DFT results

At the CCSD(T)//ωB97X-D3(BJ) level, the gas-phase dissociative electron attachment e⁻ + Ir(MeCp) → Ir⁻ + MeCp (remark: not checked against measurements) shows a thermochemical threshold energy at 0 K of 1.35 eV. According to ωB97M-V//ωB97X-D3(BJ), the gas-phase dissociative electron attachment e⁻ + SiMe(OH)3 → SiMe(OH)2 + OH⁻ (remark: not checked against measurements) has a thermochemical threshold energy at 0 K of 4.15 eV. At the PBE0-D3(BJ)//ωB97X-D3(BJ) level, the gas-phase electron-impact dissociative ionization e + MnCl(CO)5 → MnCl(CO)4⁺ + CO + 2e (remark: not checked against measurements) shows a thermochemical threshold energy at 0 K of 9.04 eV. At the CCSD(T)//ωB97X-D3(BJ) level, the gas-phase dissociative ionization e⁻ + GeCl(NMe2) → GeCl⁺ + NMe2 + 2 e⁻ (remark: not checked against measurements) shows a thermochemical threshold energy at 0 K of 10.80 eV. According to B2GP-PLYP-D3(BJ)//ωB97X-D3(BJ), the gas-phase dissociative ionization e⁻ + Zr(CH2tBu)Cl3 → Zr(CH2tBu)Cl2 + Cl⁺ + 2 e⁻ (remark: not checked against measurements) has a thermochemical threshold energy at 0 K of 18.06 eV. According to r2SCAN-D4//ωB97X-D3(BJ), the gas-phase dissociative electron attachment e⁻ + SiMe2(OSiH3) → SiMe2 + SiH3O⁻ (remark: not checked against measurements) has a thermochemical threshold energy at 0 K of 1.58 eV. According to PBE0-D3(BJ)//ωB97X-D3(BJ), the gas-phase ion-pair formation e⁻ + BCl3(NCMe) → BCl3⁻ + MeCN⁺ + e⁻ (NCMe: acetonitrile) (remark: not checked against measurements) has a thermochemical threshold energy at 0 K of 11.60 eV. According to CCSD(T)//ωB97X-D3(BJ), the gas-phase ion-pair formation e⁻ + TiCl(NMe2) → Ti(NMe2)⁺ + Cl⁻ + e⁻ (remark: not checked against measurements) has a thermochemical threshold energy at 0 K of 7.63 eV. At the r2SCAN-D4//ωB97X-D3(BJ) level, ion-pair production in the gas phase (e + ZrCl4(CO) → ZrCl3(CO)⁺ + Cl⁻ + e) (remark: not checked against measurements) shows a thermochemical threshold energy at 0 K of 8.18 eV. According to ωB97M-V//ωB97X-D3(BJ), the dissociative attachment process e + XeF4 → F + XeF3⁻ in the gas phase (remark: not checked against measurements) has a thermochemical threshold energy at 0 K of -2.04 eV. According to CCSD(T)//ωB97X-D3(BJ), gas-phase negative ion formation via e⁻ + SnF2(OH) → SnF(OH) + F⁻ (remark: not checked against measurements) has a thermochemical threshold energy at 0 K of -0.66 eV. According to r2SCAN-D4//ωB97X-D3(BJ), the gas-phase ion-pair formation e⁻ + TeMeCl → TeMe⁺ + Cl⁻ + e⁻ (remark: not checked against measurements) has a thermochemical threshold energy at 0 K of 7.37 eV. At the r2SCAN-D4//ωB97X-D3(BJ) level, the gas-phase dissociative electron attachment e⁻ + TeH(iPr) → Te(iPr) + H⁻ (remark: not checked against measurements; a structure keeps a stray imaginary mode) shows a thermochemical threshold energy at 0 K of 1.99 eV. At the PBE0-D3(BJ)//ωB97X-D3(BJ) level, the gas-phase dissociative ionization e⁻ + PCl2(SH) → PCl2 + SH⁺ + 2 e⁻ (remark: not checked against measurements) shows a thermochemical threshold energy at 0 K of 12.96 eV. At the ωB97M-V//ωB97X-D3(BJ) level, the gas-phase dissociative electron attachment e⁻ + InBr3(C2H4) → InBr2(C2H4) + Br⁻ (remark: not checked against measurements) shows a thermochemical threshold energy at 0 K of 0.05 eV. According to r2SCAN-D4//ωB97X-D3(BJ), the gas-phase dissociative ionization e⁻ + BMeF → BF + CH3⁺ + 2 e⁻ (remark: not checked against measurements) has a thermochemical threshold energy at 0 K of 12.51 eV. According to B2GP-PLYP-D3(BJ)//ωB97X-D3(BJ), the gas-phase dissociative electron attachment e⁻ + WCp2H2 → WCp2H⁻ + H (remark: not checked against measurements) has a thermochemical threshold energy at 0 K of 2.38 eV. According to ωB97M-V//ωB97X-D3(BJ), the gas-phase dissociative ionization e⁻ + Ru(CO)3(NMe3) → Ru(CO)2(NMe3)⁺ (rearranged) + CO + 2 e⁻ (remark: not checked against measurements; far from the other functionals) has a thermochemical threshold energy at 0 K of 7.61 eV. At the B2GP-PLYP-D3(BJ)//ωB97X-D3(BJ) level, the dissociative attachment process e + InHI2 → H + InI2⁻ in the gas phase (remark: not checked against measurements) shows a thermochemical threshold energy at 0 K of -0.73 eV. At the B2GP-PLYP-D3(BJ)//ωB97X-D3(BJ) level, ion-pair production in the gas phase (e + BOCl → BCl⁺ + O⁻ + e) (remark: not checked against measurements) shows a thermochemical threshold energy at 0 K of 16.64 eV. At the B2GP-PLYP-D3(BJ)//ωB97X-D3(BJ) level, ion-pair production in the gas phase (e + B2Cl4 → BCl2BCl⁺ + Cl⁻ + e) (parent molecule: diboron tetrachloride) (remark: not checked against measurements) shows a thermochemical threshold energy at 0 K of 8.71 eV. At the CCSD(T)//ωB97X-D3(BJ) level, the reaction Fe(OH)(g) + e⁻ → Fe⁻(g) + OH(g) (remark: not checked against measurements; a ground state's spin is unsure) shows a thermochemical threshold energy at 0 K of 3.54 eV. According to ωB97M-V//ωB97X-D3(BJ), the gas-phase dissociative electron attachment e⁻ + RuI2(CO) → RuI(CO) + I⁻ (remark: not checked against measurements; a ground state's spin is unsure) has a thermochemical threshold energy at 0 K of -0.64 eV. At the ωB97M-V//ωB97X-D3(BJ) level, the gas-phase dissociative ionization e⁻ + SnCl3(NCO) → SnCl3⁺ + NCO + 2 e⁻ (remark: not checked against measurements) shows a thermochemical threshold energy at 0 K of 12.14 eV. At the ωB97M-V//ωB97X-D3(BJ) level, the gas-phase ion-pair formation e⁻ + Ta(NtBu)(NH2)3 → Ta(NtBu)(NH2)2⁺ + NH2⁻ + e⁻ (remark: not checked against measurements) shows a thermochemical threshold energy at 0 K of 10.10 eV. According to CCSD(T)//ωB97X-D3(BJ), the gas-phase dissociative electron attachment e⁻ + InHCl → InCl + H⁻ (remark: not checked against measurements) has a thermochemical threshold energy at 0 K of 0.00 eV. According to B2GP-PLYP-D3(BJ)//ωB97X-D3(BJ), the gas-phase ion-pair formation e⁻ + AlH2(NEtMe) → AlH2⁻ + NEtMe⁺ (rearranged) + e⁻ (remark: not checked against measurements) has a thermochemical threshold energy at 0 K of 8.28 eV. According to ωB97M-V//ωB97X-D3(BJ), gas-phase negative ion formation via e⁻ + MoCl3I → MoCl3 + I⁻ (remark: not checked against measurements) has a thermochemical threshold energy at 0 K of -1.01 eV. At the r2SCAN-D4//ωB97X-D3(BJ) level, the gas-phase dissociative electron attachment e⁻ + InCl2(OCH2CF3) → InCl2⁻ + OCH2CF3 (remark: not checked against measurements) shows a thermochemical threshold energy at 0 K of -0.28 eV. At the ωB97M-V//ωB97X-D3(BJ) level, the gas-phase dissociative electron attachment e⁻ + NF2Br → NF2 + Br⁻ (remark: not checked against measurements) shows a thermochemical threshold energy at 0 K of -2.30 eV. According to B2GP-PLYP-D3(BJ)//ωB97X-D3(BJ), the gas-phase dissociative electron attachment e⁻ + GeHCl → GeH + Cl⁻ (remark: not checked against measurements) has a thermochemical threshold energy at 0 K of 0.49 eV. At the PBE0-D3(BJ)//ωB97X-D3(BJ) level, the gas-phase ion-pair formation e⁻ + BMeBr → BMe⁺ + Br⁻ + e⁻ (remark: not checked against measurements) shows a thermochemical threshold energy at 0 K of 8.87 eV.